Simulation summary

## cubic perovskite PbMoO3 [Pm-3m, no. 221]
PET-MAD-S 1.6 (machine-learned potential) results
longitudinal sound speed in the polycrystalline material: 5.455 km/s
aggregate shear-wave velocity VS: 2.484 km/s
θD^el: 357.4 K

## CuAu-type NiPt
BLYP results
longitudinal sound speed in the polycrystalline material: 4.570 km/s
aggregate shear-wave velocity VS: 2.307 km/s
θD^el: 318.5 K

## wurtzite AgBr
DFT-PBEsol results
remark: doubtful
longitudinal sound speed in the polycrystalline material: 2.781 km/s
experiment: AgBr (Fm-3m): longitudinal speed of sound 3.06 km/s (low temperature, LA phonon velocity near zone centre)

## L12 TiNi3
EAM (force field) results
longitudinal sound speed in the polycrystalline material: 5.385 km/s
aggregate shear-wave velocity VS: 2.806 km/s
θD^el: 406.1 K

## beta-HgS
DFT-r2SCAN results
longitudinal sound speed in the polycrystalline material: 3.227 km/s
aggregate shear-wave velocity VS: 1.379 km/s
θD^el: 156.0 K
experiment: HgS (cinnabar, P3121): longitudinal speed of sound 2.4 km/s, transverse speed of sound 1.27 km/s; HgS (phase not stated): Debye temperature 152 K (calorimetric, extrapolated to 0 K)

## rocksalt NiO
rigid-ion Morse (force field) results
remark: not the ground state
longitudinal sound speed in the polycrystalline material: 7.184 km/s
aggregate shear-wave velocity VS: 4.147 km/s
θD^el: 654.4 K
experiment: longitudinal speed of sound 6.6 km/s (293 K), transverse speed of sound 3.65 km/s (298 K), Debye temperature 578 K (NaCl structure, from elastic constants, from measured elastic constants)

## skutterudite IrSb3
DFT-PBE results
longitudinal sound speed in the polycrystalline material: 4.466 km/s
aggregate shear-wave velocity VS: 2.593 km/s
θD^el: 289.7 K
experiment: longitudinal speed of sound 4675 m/s (skutterudite, 298 K, ultrasonic), transverse speed of sound 2717 m/s (skutterudite, 298 K, ultrasonic), Debye temperature 303 K (skutterudite)

## zincblende MgSe [F-43m, no. 216]
PET-OMat-S (machine-learned potential) results
longitudinal sound speed in the polycrystalline material: 4.556 km/s
aggregate shear-wave velocity VS: 2.208 km/s
θD^el: 246.3 K

## Ta6AlSb [Pm-3, no. 200]
PET-OMAD-S (machine-learned potential) results
longitudinal sound speed in the polycrystalline material: 4.426 km/s
aggregate shear-wave velocity VS: 2.342 km/s
θD^el: 299.9 K

## Zr3Al [Pm-3n, no. 223]
PET-OMAD-S (machine-learned potential) results
longitudinal sound speed in the polycrystalline material: 4.875 km/s
aggregate shear-wave velocity VS: 2.520 km/s
θD^el: 306.6 K

## B2 LiMg [Pm-3m, no. 221]
PET-MAD-S 1.6 (machine-learned potential) results
longitudinal sound speed in the polycrystalline material: 6.026 km/s
aggregate shear-wave velocity VS: 3.432 km/s
θD^el: 417.1 K

## spinel CdIn2O4 [Fd-3m, no. 227]
PET-MAD-S 1.6 (machine-learned potential) results
longitudinal sound speed in the polycrystalline material: 5.401 km/s
aggregate shear-wave velocity VS: 2.501 km/s
θD^el: 349.1 K

## bcc Cr
SevenNet-l3i5 (machine-learned potential) results
longitudinal sound speed in the polycrystalline material: 7.085 km/s
aggregate shear-wave velocity VS: 3.434 km/s
θD^el: 507.4 K
experiment: longitudinal speed of sound 6608 m/s (293 K), transverse speed of sound 4.03 km/s (isotropic), Debye temperature 630 K (calorimetric, low-temperature limit)

## SrCd3O4 [Pm-3m, no. 221], fixed SrEu3O4 cell
DFT-PBE results
longitudinal sound speed in the polycrystalline material: 3.946 km/s
aggregate shear-wave velocity VS: 2.203 km/s
θD^el: 286.5 K

## cubic perovskite SrHfS3
MACE-MPA-0 (machine-learned potential) results
longitudinal sound speed in the polycrystalline material: 5.028 km/s
aggregate shear-wave velocity VS: 2.764 km/s
θD^el: 315.9 K

## Ti4C3N [Pm-3m]
MACE-MPA-0 (machine-learned potential) results
longitudinal sound speed in the polycrystalline material: 10.66 km/s
aggregate shear-wave velocity VS: 6.475 km/s
θD^el: 988.1 K